| formula | symmetry | theory | E_form [eV atom⁻¹] |
|---|---|---|---|
| Sn4Pt3IrLa2 | P-4m2, tetragonal | r²SCAN | -0.9 |
| Rb2SnBi | Pbcm | r2SCAN+rVV10 | -0.5 |
| Rb2AgBF6 | P1, triclinic | r²SCAN | -2.7 |
| AuIn2S | R-3m | r²SCAN | -0.4 |